Simulation summary

[r2SCAN] ZnSbF₇ [#74]: F_vib including zero-point energy at 50 K = 53 meV/atom, F_vib including zero-point energy at 100 K = 50 meV/atom, F_vib including zero-point energy at 200 K = 34 meV/atom, F_vib including zero-point energy at 298 K = 11 meV/atom, F_vib including zero-point energy at 600 K = -100 meV/atom, F_vib including zero-point energy at 1000 K = -304 meV/atom
[r2SCAN] MgHfO3 [R-3]: F_vib including zero-point energy at 50 K = 68 meV/atom, F_vib including zero-point energy at 100 K = 66 meV/atom, F_vib including zero-point energy at 200 K = 59 meV/atom, F_vib including zero-point energy at 298 K = 44 meV/atom, F_vib including zero-point energy at 600 K = -38 meV/atom, F_vib including zero-point energy at 1000 K = -201 meV/atom
[r2SCAN] RbErO2 [R-3m]: F_vib including zero-point energy at 50 K = 45 meV/atom, F_vib including zero-point energy at 100 K = 42 meV/atom, F_vib including zero-point energy at 200 K = 27 meV/atom, F_vib including zero-point energy at 298 K = 2 meV/atom, F_vib including zero-point energy at 600 K = -112 meV/atom, F_vib including zero-point energy at 1000 K = -322 meV/atom
[r2SCAN+rVV10] Fr2Ag2ZrSe4 [C222]: F_vib including zero-point energy at 50 K = 18 meV/atom, F_vib including zero-point energy at 100 K = 9 meV/atom, F_vib including zero-point energy at 200 K = -23 meV/atom, F_vib including zero-point energy at 298 K = -67 meV/atom, F_vib including zero-point energy at 600 K = -245 meV/atom, F_vib including zero-point energy at 1000 K = -540 meV/atom